Task: estimate the r²SCAN result for a Cd-on-Nb substitution in NbS (P-3m1, no. 164) (sublattice concentration 1/18).
Answer: DOS near EF (about ±0.4 eV) 0.550 states/eV per atom

Q: What does PBEsol give for Hf substituting for Ti in TiRuAl5 (P4/mmm) (1 in 4)?
A: The DOS near EF (about ±0.4 eV) is 0.417 states/eV per atom.

Task: estimate the SCAN+rVV10 result for MgHfPd2 (P63/mmc).
Answer: DOS near EF (about ±0.4 eV) 0.554 states/eV per atom

Task: estimate the r²SCAN result for MnCuO2 (I4122, no. 98) (remark: doubtful).
Answer: DOS near EF (about ±0.4 eV) 0.470 states/eV per atom and near-EF spin polarization -46.97 %

Q: What does PBEsol give for BaFeNiP2 (Imm2)?
A: The DOS near EF (about ±0.4 eV) is 0.671 states/eV per atom and the largest atomic spin magnetic moment is 1.131 μ_B.

Task: estimate the PBEsol result for an Al-on-Sn substitution in UAu2Sn (R-3m, no. 166) (sublattice concentration 1/8).
Answer: DOS near EF (about ±0.4 eV) 1.717 states/eV per atom, net μ_spin per cell 0.000 μ_B and largest atomic spin magnetic moment 2.101 μ_B

Task: estimate the HSE06 result for a Ru-on-Ir substitution in Ti5TaIr2 (P-4m2, no. 115) (sublattice concentration 1/8).
Answer: DOS near EF (about ±0.4 eV) 0.749 states/eV per atom

Q: What does HSEsol give for Al substituting for Co (10-fold site) in ThCo9Si2 (I41/amd) (1 in 18)?
A: The DOS near EF (about ±0.4 eV) is 0.355 states/eV per atom, the near-EF spin polarization is 0.64 %, the net μ_spin per cell is 25.79 μ_B and the largest atomic spin magnetic moment is 1.797 μ_B.

Q: What does PBEsol give for Sb substituting for Sn in V6SnGe (Pm-3) (1 in 4)?
A: The DOS near EF (about ±0.4 eV) is 1.266 states/eV per atom.

Q: What does SCAN+rVV10 give for ZrMoS2Te2 (P3m1)?
A: The DOS near EF (about ±0.4 eV) is 0.382 states/eV per atom.

Task: estimate the r²SCAN result for a Ga-on-Pt substitution in IrCo2Pt (P4/nmm, no. 129) (sublattice concentration 1/8).
Answer: DOS near EF (about ±0.4 eV) 0.873 states/eV per atom, near-EF spin polarization -41.28 %, net μ_spin per cell 41.17 μ_B and largest atomic spin magnetic moment 2.097 μ_B

Task: estimate the HSE06 result for a neutral W-on-Mo antisite (next to 8 W) in W2Mo5 (I4/mmm) (35-atom cell).
Answer: DOS near EF (about ±0.4 eV) 0.427 states/eV per atom